Crystal & Method & Signed vertical distance of Zr above the clean slab's top atoms [angstrom] & Displacement Δr of Zr from its nominal lattice site [angstrom] & Distance from the zirconium atom to its nearest molybdenum neighbor [angstrom] & Zr Bader charge [e] & Largest host-lattice atomic displacement u$_{max}$ [angstrom] \\
\hline
Zr in place of one Mo atom in the top plane of the stepped Mo(321) surface & rev-vdW-DF2 & 0.31 & 0.32 & 2.77 & 0.80 & 0.05 \\